Calculated properties

At the r2SCAN+rVV10 with HSE06 band edges level, substitutional hafnium on the gallium site in ordered Ga0.5Al0.5Sb [P-4m2] (ordered alloy, under the most favorable growth conditions for the defect, Δμ_Hf = -1.19 eV and Δμ_Ga = -0.2 eV relative to the elemental phases) (remark: not checked against measurements) shows a formation energy in the +1 charge state with the Fermi level at the valence band maximum of 1.73 eV, a formation energy in the 0 charge state with the Fermi level at the valence band maximum of 2.56 eV, a formation energy in the -1 charge state with the Fermi level at the valence band maximum of 3.97 eV, a formation energy in the -2 charge state with the Fermi level at the valence band maximum of 5.38 eV and a formation energy for E_F in the middle of the band gap of 2.28 eV.

According to DD-PBE0 on r2SCAN geometries, Si-rich a-SiN:H (13% H) containing one added Ag atom (ensemble mean over amorphous models, lowest-energy site in each) (remark: not checked against measurements; the glass is a bond-switching model) has a charge-state transition level (+1/-1) referenced to the VBM of 2.00 eV.

At the HSE06 on r2SCAN+rVV10 geometries level, a 5-layer stack of H-MoTe2 in AbA BcB CaC BcB AbA stacking (stacking order: bottom → top, anions: uppercase) (remark: not checked against measurements) shows a VBM at Γ relative to the vacuum level above of -5.066 eV, a contribution of layer 1 from the bottom to the valence band maximum of 3 %, a contribution of layer 2 from the bottom to the valence band maximum of 24 %, a contribution of layer 3 from the bottom to the valence band maximum of 47 %, a contribution of layer 4 from the bottom to the valence band maximum of 24 % and a contribution of layer 5 from the bottom to the valence band maximum of 3 %.

According to r2SCAN+rVV10, polar orthorhombic (Pca21) HfO2 with Y on 6.25% of the cation sites and compensating vacancies on 1.56% of the O sites, with the dopants filling adjacent cation planes in turn, normal to the polar phase's b axis (unstressed Hf30Y2O63 supercell, single-domain, long axis labelled 1, positive 3 along the polarization relative to the fluorite parent phase) has a frozen-ion piezoelectric constant e33 of 0.57 C/m², an e33, ionic part of -2.10 C/m² and a clamped-ion elastic constant C33 of 442 GPa.

According to r2SCAN+rVV10//rev-vdW-DF2, the CH3CH2OH* → CH3CH2O* + H* step on the (0001) facet of Ru precovered with 1.3 hfac per nm² (1.59 nm² cell, hfac: hexafluoroacetylacetonate) (remark: the same calculation in rev-vdW-DF2 missed its lab check on clean surfaces' barriers; the barrier may be too high, as the path starts above the reactants' lowest state; the clean surface's cell may differ in width) has a transition-state destabilization relative to the clean surface, both energies referenced to the gas (positive = less stable) of -0.01 eV.

At the DD-RSH-CAM level, substitutional lithium on the hafnium site in ordered Hf0.5Zr0.5O2 [Cmmm] (remark: this charge state isn't settled) shows a minimum Li–O interatomic distance in charge state +1 of 1.85 Å, a Li displacement from the ideal lattice site, charge state +1 of 0.66 Å, a minimum Li–O interatomic distance in charge state 0 of 1.86 Å, a Li displacement from the ideal lattice site, charge state 0 of 0.57 Å, a minimum Li–O interatomic distance in charge state -3 of 2.18 Å and a Li displacement from the ideal lattice site, charge state -3 of 0.07 Å.

According to r2SCAN+rVV10, the etch step *Ni + *I → NiI(g) (the Ni is an adatom, and takes I from the terrace) on Ni(111) with 1.2×10¹⁴ I/cm² on its terrace (0.83 nm² slab cell) (remark: not checked against measurements) has a reaction energy with the products still adsorbed of 0.06 eV and a reaction energy to the most stable adsorbed product state found of -0.05 eV.

At the HSE06 level, substitutional manganese on the lead site in tetragonal PbTiO3 (remark: this method missed its lab check) shows a max. stable charge state q of 1 e and a lowest stable charge state q of -1 e.

According to r2SCAN, an O atom (bonded to 1 In, 1 Ga and 2 Zn; 3.05 Å from the defect) at an O vacancy holding one H (charge +1; as H on metal; the missing O was bonded to 1 In and 2 Zn; nearest metals Zn at 1.9 Å, Zn at 2.0 Å, In at 2.1 Å, In at 3.3 Å and Ga at 3.4 Å) in amorphous mixed oxide of indium, gallium and zinc in the atomic proportions 3:1:2 (remark: such values missed their lab check; a learned potential made the glass; the sign means little, as η is near 1) has a ¹⁷O NMR quadrupolar coupling parameter C_Q of 1.94 MHz and a quadrupolar asymmetry of 0.97.

According to r2SCAN+rVV10, the reaction Ni(CO)4 → Ni(CO)3* + CO* (dissociative adsorption) on clean (111) surface of Cu (in-plane supercell area 0.88 nm²) (remark: this method missed its lab check on barriers) has an activation barrier relative to the adsorbed state of 0.08 eV, a transition-state energy relative to the separated reactants of -1.12 eV, an E_a,rev of 0.24 eV and an overall kinetic barrier (largest cumulative energy climb between any state and a later one) of 0.08 eV.

According to DD-PBE0 on HSE06 geometries, a complex of substitutional tantalum on the hafnium site and substitutional lanthanum on the hafnium site in HfO2 [Pca2_1] (charge +1, spin 1/2, about C1 symmetry, nucleus: Hf with 7 O at 2.03 to 2.28 Å, 4.0 Å from the atom with the most spin) (remark: a lower, rearranged state exists; the electron may be partly the host's own; the isotropic part lacks core polarization) has a ¹⁷⁷Hf isotropic hyperfine parameter a_iso of 13.4 MHz and an axial part (A∥ − A_iso)/2 of the ¹⁷⁷Hf hyperfine tensor of 5.07 MHz.

According to harmonic transition-state theory on r2SCAN+rVV10//rev-vdW-DF2, the reaction Ir(EtCp)* + O* → Ir(cyclo[C(CH2CH2)CHCHCHCH])* + OH* on Ir(100) (remark: the same calculation in rev-vdW-DF2 missed its lab check on barriers) has a log₁₀(k_1/s⁻¹), forward step, per site with θ = 1 for each adsorbed reactant, T = 200 °C of 1.7, a log₁₀(k_1/s⁻¹), forward step, per site with θ = 1 for each adsorbed reactant, T = 300 °C of 3.5 and a log₁₀(k_1/s⁻¹), forward step, per site with θ = 1 for each adsorbed reactant, T = 400 °C of 4.7.

According to r2SCAN ΔSCF on r2SCAN+rVV10 geometries, an O atom (in CHO2; bonded to C, and to 3 Ti of the surface; one of 2 alike) of reacted HCOOH (split into CHO2 (on Ti) and H (on Ti)) on bare Ti(0001) (coverage 0.84 per nm²) (remark: not checked against measurements; other products may be lower) has an O 1s binding energy shift relative to O bonded to C in gas-phase HCOOH (work function of the adsorbate-free surface added) of -2.15 eV, an O 1s BE shift, initial-state part (adsorbate-free surface WF added, reference: O bonded to C in gas-phase HCOOH) of 1.92 eV and an electronic relaxation part of the work-function-corrected oxygen 1s XPS shift vs. O attached to C in HCOOH vapour (Φ of the adsorbate-free surface added) of -4.07 eV.

At the ωB97M-V//ωB97X-D3(BJ) level, the gas-phase dissociation Ti(NMe2)3(O2CH)⁺ → Ti(NMe2)2(O2CH)⁺ + NMe2 (remark: not checked against measurements) shows a dissociation energy at 0 K of 1.97 eV.

According to transition-state theory on ωB97M-V//r2SCAN+rVV10, the etch step (*Ge)2(*GeH)Ge(SH) + HF(g) → (*Ge)(*GeH)GeF(SH) + *GeH (HF breaking the Ge-Ge back bond) on SH/H-terminated Ge(100)-(2×1), one SH and one H per dimer, with the SH groups all on one side of the row (at the site Ge, initially S at 2.26 Å and Ge at 2.45, 2.46, 2.50 Å, surface cell of 1.28 nm²) (remark: r2SCAN+rVV10 missed its lab check on barriers; a lower path may exist) has a base-10 logarithm of the forward rate per unoccupied site in s⁻¹, from the gas at 1 Torr, 25 °C of -24.4, a base-10 logarithm of the forward rate per unoccupied site in s⁻¹, from the gas at 1 Torr, 250 °C of -12.7, a base-10 logarithm of the forward rate per unoccupied site in s⁻¹, from the gas at 1 Torr, 600 °C of -6.5, a log10 of the rate constant (s⁻¹) from the adsorbed state at 25 °C of -21.9, a log10 of the rate constant (s⁻¹) from the adsorbed state at 250 °C of -7.2 and a log10 of the rate constant (s⁻¹) from the adsorbed state at 600 °C of 0.7.

At the r2SCAN+rVV10 level, the band of the bend of NH bonded to two Si (the higher in wavenumber of 2 such; 2 modes per cell) at the reacting site before the step O-H* + HfCl4 → O-HfCl3* + HCl on β-Si3N4(0001) with 6.0 OH/nm² and 6.0 NH/nm² (1.5 nm² per periodic cell) (remark: not checked against measurements) shows an integrated IR absorption intensity per cell, polarised along the surface normal of 32 km/mol.

At the HSE06 on r2SCAN+rVV10 geometries level, rock salt GaN with Mg on 8.33% of the cation sites and Ge on 8.33% of the cation sites (stress-free, one quasi-random Ga40Mg4Ge4N48 cell) (remark: the same calculation in r2SCAN+rVV10 missed its lab check) shows an energy referenced to the wurtzite polymorph of 820.4 meV per formula unit.

At the HSE06 on r2SCAN geometries level, an H atom (neighbours Ga at 1.57 Å (which has 3 O); nearest O at 2.39 and 2.50 Å) at interstitial H (charge -1; as H on metal; nearest metals Ga at 1.6 Å, Ga at 2.2 Å, Ga at 2.6 Å, In at 2.8 Å and Ga at 3.1 Å) in a-In-Ga-O (cation ratio In:Ga = 1:2) (remark: such values missed their lab check, which had only other elements; a learned potential made the glass; usually not the lowest form at this charge) shows a ²H quadrupole coupling constant C_Q of 0.075 MHz and a quadrupolar asymmetry of 0.22.

According to r2SCAN-D4/SMD//B3LYP-D4 with no outer waters and a literature proton hydration energy, the one-electron reduction of aqueous [VF5(H2O)] to [VF5(H2O)]⁻ (remark: the same calculation in ωB97M-V/SMD missed its lab check; the method's mean absolute error on like measurements is 0.26 V) has an E⁰ vs. standard hydrogen electrode of 1.43 V.

According to RPBE on rescaled PBEsol geometries, the F adatom on the (111) surface of Co [Fm-3m] (hcp-hollow adsorption of F midway between close-packed steps (type B, triangular microfacet), 3-fold coordinated by terrace Co, F–F spacing 7.3 Å in the step direction, unreconstructed vicinal (332) with 11.3 Å terraces) has an atomic magnetic moment of fluorine of 0.1 Bohr magnetons.

At the ωB97X-D3(BJ) level, the transition state of the gas-phase protolysis NbF5 + CH3CH2OH → Nb(CH3CH2O)F4 + HF (singlet path) shows an imag. freq. (abs. value) of 449 cm-1 and a total Hirshfeld charge of the reactant 1 fragment of -0.08 e.

At the RPBE//rev-vdW-DF2 level, the reaction PH3* → PH2* + H* on Al/Ru-terminated RuAl(110) (remark: not checked against measurements) shows a reaction energy for separately adsorbed reactants and products of -0.89 eV.

At the r2SCAN ΔSCF on r2SCAN+rVV10 geometries level, a C atom (in a molecule with no bond to the surface; bonded to 3 H and N; one of 4 alike) of intact adsorbed W(NtBu)2(NMe2)2 on α-cristobalite SiO2(101) surface with 4.9 single silanol groups per nm² (areal coverage of 0.61 per square nanometer) (remark: its lab check passed, but had no case like this) shows an E_B(C 1s) (adsorbate-free surface E_vac = 0, calibrated to one experimental line) of 290.85 eV.

At the HISS level, nitrogen substituting for oxygen near the interface of amorphous HfO2 on amorphous SiO2 (1.3 Å from interface 1 in a-HfO2, coordinated by 3 Hf) (remark: one site in one model; a metastable level in HSE06; includes a wider rearrangement of the stack; an unsure charge correction; the same calculation in HSE06 missed its lab check) shows a +3/+2 trap level above the valence band edge of amorphous HfO2 of 1.75 eV.

At the r2SCAN-D4//ωB97X-D3(BJ) level, the protolytic ligand substitution of RuCl4(g) with (CH3)3CNH2(g) that produces Ru((CH3)3CNH)Cl3(g) and releases HCl(g) (remark: the same calculation in ωB97M-V missed its lab check on activation energies; a ground state's spin is unsure) shows a singlet TS enthalpy relative to isolated reactants (T = 298 K) of 20.3 kJ mol⁻¹.

According to optB88-vdW//rev-vdW-DF2, the reaction 4/5 Ti5Si3(s) + TiCl4(g) → 3/5 Ti5Si4(s) + 2 TiCl2(s) (remark: this method missed its lab check, putting depositions too far uphill) has an electronic reaction energy ΔE_r of -1.72 eV, a reaction free energy at 200 °C with each gas at 1 bar of -0.50 eV, a reaction free energy at 300 °C with each gas at 1 bar of -0.27 eV and a reaction free energy at 400 °C with each gas at 1 bar of -0.03 eV.

According to HSE06, a Si atom (bonded to 3 Si at 2.33 to 2.38 Å; 2.1 Å from the defect's centre; 3.0 Å into the Si from the interface) at a Si vacancy (charge -2; 2.9 Å into the Si from the interface) in a stack of SiO2 on Si(110) (remark: one small model of the interface) has a net charge on Si from ground-state IAO population analysis of -0.25 e.

At the rev-vdW-DF2//r2SCAN+rVV10 level, initially bare monoclinic WO3(001), after replacing 2.8 O per nm² by 2 Br each (1.08 nm² cell) shows a shift of the vacuum level from the unmodified surface, relative to the potential deep in the slab of -0.08 eV.

According to ωB97M-V//r2SCAN+rVV10, the reaction Sn* + 4 F* + H(Me2amd)(g) → Sn vacancy + SnF3(Me2amd)(g) + HF(g) (Me2amd = N,N'-dimethylacetamidinate) at a top Sn atom (originally bonded to 5 O and 1 F) on fluorinated rutile SnO2(110) (9.3 F/nm²) (1.29 nm² slab cell) (remark: r2SCAN+rVV10 missed its lab check on which materials etch; sensitive to the slab's thickness) has an overall reaction energy, normalized per atom removed of 5.34 eV.

At the r2SCAN level, an O atom (bonded to 3 Ga; 1.70 Å from the defect) at interstitial H (charge -1; as a hydroxyl; nearest metals Zn at 2.5 Å, Zn at 2.5 Å, Ga at 2.6 Å, Ga at 2.6 Å and Ga at 2.9 Å) in amorphous mixed oxide of indium, gallium and zinc in the atomic proportions 1:2:1 (remark: not checked against measurements; a learned potential made the glass; metals trap two of the electrons, and in HSE06 such forms are almost never as stable as charge +1; includes a lasting rearrangement of the glass; without the cell's charged background, about 0.2 eV higher per unit of positive charge; with the core hole its sign may differ) shows an O 1s XPS binding energy shift (initial-state approximation) referenced to the mean of all O sites in the defect-free film of 0.43 eV and a change in the atom's initial-state O 1s binding energy on introducing the defect of 0.19 eV.

At the RPBE ΔSCF on r2SCAN+rVV10 geometries level, a C atom (bonded to 2 H, N and C; C-N 1.48 Å, C-C 1.52 Å; one of 3 alike) of intact adsorbed Hf(NEtMe)4 on bare (100) face of TiN (areal coverage of 0.56 per square nanometer) (remark: not checked against measurements; the hole is probably overscreened in this small cell) shows a core-level C 1s binding-energy shift (relative to C bonded to 2 H, N and C in gaseous Hf(NEtMe)4, after adding the adsorbate-free surface's work function) of -1.47 eV.

At the r2SCAN-D4//ωB97X-D3(BJ) level, the gas-phase ligand exchange Rh(acac)(cod) + SiH2I2 → Rh(cod)I + SiH2IOC(CH3)(CHC(CH3)(O)) (acac: acetylacetonate, cod: 1,5-cyclooctadiene) (remark: not checked against measurements) shows a singlet TS enthalpy relative to isolated reactants (T = 298 K) of 50.9 kJ mol⁻¹.